At the DFT (PBEsol) level, a Cs₂TlMnCl₆(110) slab [#225] (thickness t = 7.5 Å) shows a surface energy of 0.2 J/m². According to hybrid DFT (HSE06), the (100) surface of HfCo4As2 [P42/mnm] (7.0 Å film) (remark: doubtful: it includes the strain energy of another functional's geometry) has a surface energy of 1.4 J/m². According to vdW-DF, the point defect Pd(In)⁰ in La₂Pd₂In [#127] (pure-element reservoirs, 30-atom supercell) (remark: doubtful: it includes the strain energy of another functional's geometry) has a formation energy of -0.2 eV. At the DFT (r2SCAN) level, HfNi₄ [#87] shows an elastic constant C33 of 241.7 GPa, an elastic constant C44 of 90.88 GPa, a Poisson's ratio (Hill average) of 0.371, a longitudinal speed of sound in a polycrystal of 4.916 km/s, a transverse speed of sound in a polycrystal of 2.227 km/s and an elastic Debye temperature of 323.9 K. At the hybrid DFT (HSE06) level, the point defect v(Cu)⁰ in Li₂Cu₂TeO₆ [#12] (pure-element reservoirs, 33-atom supercell) (remark: doubtful: it includes the strain energy of another functional's geometry) shows a formation energy of 4.1 eV. At the DFT (r2SCAN) level, the point defect v(Ir)⁰ in HfZrIr₄Zn₂ [#123] (pure-element reservoirs, 32-atom supercell) shows a formation energy of 1.6 eV. At the DFT (PBEsol) level, YScAgCu [#99] shows a lowest optical phonon at the zone centre (negative if imaginary) of 99.18 cm⁻¹. According to r2SCAN+SOC, a Zn₅STe₄(100) slab [#44] (thickness t = 8.4 Å) (remark: doubtful: it includes the strain energy of another functional's geometry) has a surface energy of 0.3 J/m². At the r2SCAN+D3(BJ)-ATM level, the (110) surface of KO [Cmce] (9.6 Å film) shows an electron affinity of 0.5 eV. At the PET-OMAD-S (machine-learned potential) level, SrAsP₂ [#2] shows a shear modulus (Hill average) of 25.96 GPa, a Young's modulus (Hill average) of 65.54 GPa, a Poisson's ratio (Hill average) of 0.262, a longitudinal speed of sound in a polycrystal of 4.436 km/s, a transverse speed of sound in a polycrystal of 2.518 km/s and an elastic Debye temperature of 294.1 K. At the DFT (LDA) level, the point defect v(Ge)⁰ (site 1 of 4) in Ge₅Si₃ [#38] (Ge-rich limit, 48-atom supercell) (remark: doubtful: it includes the strain energy of another functional's geometry) shows a formation energy of 3.2 eV. At the DFT (LDA) level, an YInSnBr₆(11-20) slab [#149] (thickness t = 3.7 Å) shows an electron affinity of 3.7 eV.